Computed values

DFT-PBEsol predicts that cobalt (Co) [Fm3̄m] ((111)[1̄1̄2] shear loading, all other σ_ij = 0) has a minimum phonon frequency over q-points commensurate with a small supercell at a shear strain of 14% (excluding acoustic modes at Γ, imaginary given as negative) of 1.24 THz.

DFT (r2SCAN) predicts that tantalum nitride (TaN) [P6̄2m] (ε-phase, shear on the (112̄0) plane in the [0001] direction, all other stresses relaxed) has a minimum phonon frequency over q-points commensurate with a small supercell at a shear strain of 17.5% (excluding acoustic modes at Γ, imaginary given as negative) of 3.20 THz.

DFT (r2SCAN) predicts that AuAl2 [Fm-3m] (fluorite-type structure, in shear on (001) along [110], other stresses relaxed) has a minimum phonon frequency over q-points commensurate with a small supercell at a shear strain of 7% (excluding acoustic modes at Γ, imaginary given as negative) of 1.55 THz and a minimum phonon frequency over q-points commensurate with a small supercell at a shear strain of 10.5% (excluding acoustic modes at Γ, imaginary given as negative) of 1.38 THz.

DFT (r2SCAN) gives titanium aluminide (TiAl) [P4/mmm] (L1_0 structure under [001] compression, free to relax in all other stress components) a lowest vibrational frequency of a small supercell strained 8% in compression (rigid translations removed, imaginary shown as negative) of 3.08 THz and a lowest vibrational frequency of a small supercell strained 10% in compression (rigid translations removed, imaginary shown as negative) of 1.61 THz.

DFT (r2SCAN) predicts that cadmium telluride (CdTe) [F4̄3m] (biaxial tension, ε_xx = ε_yy, σ_zz = 0, z ⊥ (110)) has a lowest vibrational frequency of a small supercell biaxially strained by 8% (rigid translations removed, imaginary shown as negative) of 0.94 THz and a lowest vibrational frequency of a small supercell biaxially strained by 10% (rigid translations removed, imaginary shown as negative) of 0.82 THz.

DFT (r2SCAN) gives molybdenum phosphide (MoP) [P6̄m2] (WC structure, sheared on the (101̄0) plane in the [1̄21̄0] direction, all other stresses zero) a minimum phonon frequency over q-points commensurate with a small supercell at a shear strain of 21% (excluding acoustic modes at Γ, imaginary given as negative) of 1.35 THz.

DFT (r2SCAN) predicts that scandium trialuminide (Al₃Sc) [Pm3̄m] (L12 phase, uniaxially compressed along [100] with the remaining stresses relaxed to zero) has a lowest vibrational frequency of a small supercell strained 11% in compression (rigid translations removed, imaginary shown as negative) of 2.44 THz.

DFT (r2SCAN) gives TaAl3 [I4/mmm] (D022 structure, in shear on (001) along [110], other stresses relaxed) (remark: past the first instability in r2SCAN) a minimum phonon frequency over q-points commensurate with a small supercell at a shear strain of 21% (excluding acoustic modes at Γ, imaginary given as negative) of -1.27 THz.

DFT (r2SCAN) gives AlP [F-43m] (in tension along [111], other stresses relaxed) a lowest phonon frequency at 15% tensile strain (small-supercell wavevectors, translational modes excluded, negative if imaginary) of 3.83 THz.